At the DFT (r2SCAN) level, a Ga atom (bonded to 5 O; 3.65 Å from the defect) at an O vacancy holding one H (charge +1; as H on metal; the missing O was bonded to 3 Ga; nearest metals Ga at 1.7 Å, Ga at 1.9 Å, Ga at 2.8 Å, Ga at 2.9 Å and Ga at 3.2 Å) in Ga2O3 (amorphous) (remark: such values missed their lab check; a learned potential made the glass) shows a C_Q(⁷¹Ga) of -13.8 MHz and a quadrupole asymmetry parameter η of 0.61.
According to DFT (r2SCAN), a Ga atom (bonded to 4 O; 2.54 Å from the defect) at an O vacancy (charge 0; the missing O was bonded to 1 In and 2 Ga; nearest metals Ga at 1.5 Å, In at 1.5 Å, Ga at 2.5 Å, Ga at 3.3 Å and In at 3.4 Å) in amorphous indium gallium oxide with an atomic In:Ga ratio of 1:2 (remark: such values missed their lab check; a learned potential made the glass) has a C_Q(⁷¹Ga) of 31.2 MHz and a quadrupole asymmetry parameter η of 0.26.
According to HSE06 on r²SCAN geometries, a Ga atom (bonded to 4 O; 3.86 Å from the defect) at interstitial H (charge -1; as H on metal; nearest metals Zn at 1.6 Å, Ga at 1.8 Å, Ga at 2.4 Å, Ga at 2.8 Å and Ga at 2.9 Å) in amorphous In-Ga-Zn-O (In:Ga:Zn = 1:4:1) (remark: such values missed their lab check; a learned potential made the glass; usually not the lowest form at this charge; includes a lasting rearrangement of the glass) has a C_Q(⁷¹Ga) of -31.9 MHz.
According to LAK on r²SCAN geometries, a Ga atom (bonded to 6 O; to 5 O without the defect; 2.80 Å from the defect) at interstitial H (charge -1; as a hydroxyl; nearest metals Zn at 2.5 Å, Ga at 2.5 Å, Ga at 2.6 Å, Ga at 2.6 Å and Ga at 2.8 Å) in amorphous Ga-Zn oxide (Ga:Zn = 5:1) (remark: such values missed their lab check; a learned potential made the glass; metals trap two of the electrons) has a C_Q(⁷¹Ga) of 12.1 MHz.